{"formula": "Al2AsSb", "sg": "Pm", "case": "neutral Al vacancy (site 3 of 6), 24-atom cell", "xc": "mBEEF", "calculated electronic gap between occupied and empty levels [eV]": 0.000}
{"formula": "silver mercury indium sulfide AgHg₂InS₄", "sg": "Cm, No. 8", "case": "mercury-site copper (CuHg) (site 1 of 2), sublattice concentration 1/8", "xc": "r2SCAN", "calculated electronic gap between occupied and empty levels [eV]": 0.000}
{"formula": "yttrium scandium indium nitride YScIn₂N₄", "sg": "Cmmm, No. 65", "case": "neutral scandium antisite on the yttrium site (ScY), 32-atom host supercell", "xc": "LDA", "calculated electronic gap between occupied and empty levels [eV]": 0.000}
{"formula": "Al₆BAs₇", "sg": "R3m, No. 160", "case": "boron-site silicon (SiB), sublattice concentration 1/4", "xc": "PBEsol", "remark": "doubtful: the moment doesn't fit the electron count, so bands are partly filled on this k-mesh", "calculated electronic gap between occupied and empty levels [eV]": 0.000}
{"formula": "stannite-type CZTSe", "case": "tin-site titanium (TiSn), sublattice concentration 1/5", "xc": "LDA", "calculated electronic gap between occupied and empty levels [eV]": 0.000}
{"formula": "MgMnO2", "sg": "C2/m", "case": "neutral Mg vacancy, 32-atom cell", "xc": "DD-RSH-CAM", "calculated electronic gap between occupied and empty levels [eV]": 3.640, "total spin magnetic moment of the cell [μB]": 2, "max. atomic spin moment m_s [μB]": 4.505}
{"formula": "Hf₂Se₃Te", "sg": "Pm, No. 6", "case": "selenium-site antimony (SbSe) (site 2 of 3), sublattice concentration 1/12", "xc": "r2SCAN+D3(BJ)", "calculated electronic gap between occupied and empty levels [eV]": 0.000}
{"formula": "nevskite (bismuth monoselenide)", "case": "bismuth-site silicon (SiBi) (site 2 of 3), 16.7% Si doping", "xc": "vdW-DF-cx", "calculated electronic gap between occupied and empty levels [eV]": 0.000}
{"formula": "cubic zinc nitride", "xc": "vdW-DF2", "calculated electronic gap between occupied and empty levels [eV]": 0.000}
{"formula": "In6AlP5Sb2", "sg": "P1", "case": "neutral O interstitial, 28-atom cell", "xc": "LDA", "remark": "doubtful: the result may owe much to the strain of another method's geometry", "calculated electronic gap between occupied and empty levels [eV]": 0.149}
{"formula": "In5Ga3As3Sb5", "sg": "Cm", "case": "Te substituting for As (site 1 of 3), 1 in 6", "xc": "PBEsol", "remark": "doubtful: it relaxed to a cell whose proportions differ from the given one's by over 8%", "calculated electronic gap between occupied and empty levels [eV]": 0.000}
{"formula": "perovskite copper selenite", "case": "selenium-site tellurium (TeSe), 12.5% Te doping", "xc": "HSE06", "calculated electronic gap between occupied and empty levels [eV]": 2.961, "total spin magnetic moment of the cell [μB]": 8, "max. atomic spin moment m_s [μB]": 0.749}
{"formula": "MgGa₅AlN₂P₅", "sg": "P1, No. 1", "case": "middle dopant–dopant configuration", "xc": "TM", "calculated electronic gap between occupied and empty levels [eV]": 0.000}
{"formula": "tungsten molybdenum selenide WMoSe₄", "sg": "P6̄m2, No. 187", "case": "neutral fluorine interstitial (Fᵢ), 24-atom host supercell", "xc": "optB88-vdW", "calculated electronic gap between occupied and empty levels [eV]": 0.000}
{"formula": "Cu2CdGeSe4", "sg": "Pmn21", "xc": "PBE0", "calculated electronic gap between occupied and empty levels [eV]": 1.579}
{"formula": "indium gallium aluminum phosphide In₂Ga₅AlP₈", "sg": "P3m1, No. 156", "case": "neutral vacancy on the indium sublattice (VIn) (site 1 of 2), 48-atom host supercell", "xc": "r2SCAN+D3(BJ)-ATM", "calculated electronic gap between occupied and empty levels [eV]": 0.000}
{"formula": "BaMnS₂O₈", "sg": "R3̄, No. 148", "case": "neutral copper interstitial (Cuᵢ), 36-atom host supercell", "xc": "AK13", "calculated electronic gap between occupied and empty levels [eV]": 1.741}
{"formula": "tetragonal tungsten trioxide", "sg": "P4/nmm, No. 129", "case": "tungsten-site hafnium (HfW), 25% Hf doping", "xc": "HSE06", "calculated electronic gap between occupied and empty levels [eV]": 0.000, "total spin magnetic moment of the cell [μB]": 2, "max. atomic spin moment m_s [μB]": 0.831}
{"formula": "intermetallic Mn₂CoAl", "sg": "F4̄3m, No. 216", "case": "cobalt-site gold (AuCo), sublattice concentration 1/8", "xc": "r2SCAN", "calculated electronic gap between occupied and empty levels [eV]": 0.000}
{"formula": "Li6NCl3", "sg": "P-3m1", "case": "neutral Li vacancy (next to 3 Li and 3 N), 40-atom cell", "xc": "DSH", "calculated electronic gap between occupied and empty levels [eV]": 0.000, "total spin magnetic moment of the cell [μB]": 1, "max. atomic spin moment m_s [μB]": 0.482}
{"formula": "AgSbGa₂S₅", "case": "antimony-site tin (SnSb) in a sheet, sublattice concentration 1/4", "xc": "HSE06", "calculated electronic gap between occupied and empty levels [eV]": 0.000}
{"formula": "ReSTe", "sg": "I4̄m2, No. 119", "xc": "PBEsol", "calculated electronic gap between occupied and empty levels [eV]": 0.083}
{"formula": "CoSe", "case": "S substituting for Se in a sheet, 1 in 18", "xc": "r2SCAN", "calculated electronic gap between occupied and empty levels [eV]": 0.000}
{"formula": "Cd5ZnO6", "sg": "C2/m", "xc": "PBEsol", "calculated electronic gap between occupied and empty levels [eV]": 0.000}